- Zr3TaMn8 (space group R3m, No. 160), spins ferromagnetic: SOGGA net magnetization 0.47 μ_B/atom
- V6NiP (space group P3, No. 143): PBEsol formation energy from the elements -0.43 eV per atom
- Sc3UCo6Ge2 (space group P3m1): PBEsol average volume per atom 13.7 Å³/atom
- HfS2Br2 (space group C2/m), +4.5% biaxial strain in the (001) plane: r²SCAN+D3(BJ) average volume per atom 27.6 Å³/atom
- LiIn2Te3I (space group Cm, No. 8): HSE12s computed lowest direct bandgap 1.982 eV
- Nb8Mo6FeNi (space group Fmmm, No. 69), at 9 GPa: r²SCAN density of states within about 0.4 eV of the Fermi energy 0.716 states/eV per atom
- Ti2TaSn (space group P42/mmc, No. 131), -2% biaxial strain in the (001) plane: r²SCAN+SOC average volume per atom 17.6 Å³/atom
- V4Mo (space group R-3m): r²SCAN average volume per atom 13.7 Å³/atom
- CoPt6Ni (space group P4/mmm, No. 123): r²SCAN computed VBM–CBM gap 0.00 eV
- Nb5B6 (space group Cmmm, No. 65), +1.5% uniaxial strain along [010]: CHGNet 0.3.0 (machine-learned potential) average volume per atom 11.0 Å³/atom
- Ag2Cu7 (space group P-31m, No. 162): r²SCAN formation energy from the elements 0.10 eV per atom
- MgPdNiIn (space group F-43m, No. 216): r²SCAN density of states within about 0.2 eV of the Fermi energy 0.480 states/eV per atom, mean Fermi speed 7.348 10⁵ m/s, Hill shear modulus 34.00 GPa, Hill Young's modulus EH 93.33 GPa, C11 135.1 GPa, C12 115.4 GPa